[r2SCAN with HSE06 band edges] Ba₃(AsO₄)₂ (#166), potassium substituting for barium, 6c site (0, 0, 0.21), most favorable growth conditions for this defect (remark: further charges may be stable): formation energy with Fermi level in mid gap = -0.80 eV
[HSE06] α-quartz SiO2 (P3221), C on O's site next to P on Si's site (remark: the host may rearrange around C_O–P_Si(+3); C_O–P_Si(+3) may not be converged): binding energy (positive if they attract) (Fermi level at the valence band's top) = -1.40 eV
[r2SCAN] NaAlF₄ (001) (#63), a half layer of F termination above NaAlF, from the bulk band edges: electron affinity = 2.54 eV
[r2SCAN] sapphire (Al₂O₃), missing aluminum atom (remark: v_Al can rearrange into a lower defect): transition level above valence band (0/-1) = 0.79 eV, transition level above valence band (-1/-2) = 1.02 eV, transition level above valence band (-2/-3) = 1.31 eV
[r2SCAN] BaInGa (C2/m), (20-1) surface, ending in Ba over Ga: work function = 2.51 eV
[r2SCAN with HSE06 band edges] rhombohedral DyOF, dysprosium self-interstitial, under the most favorable growth conditions for the defect: formation energy with Fermi level in mid gap = 1.42 eV
[r2SCAN] RbLiF2 (C2/c), (010) surface, ending in 2 Li over F: surface energy = 0.35 J/m2
[r2SCAN] ZrVP (100) (#62), P termination above V: surface energy = 2.45 J/m2